DFT results

[r²SCAN+rVV10] AsGeO6Tl (P2/m, no. 10): theoretical band gap = 1.27 eV
[DFT-r2SCAN] HfZr2 (001) surface (Cmcm, no. 63): E_surf = 1.83 J/m^2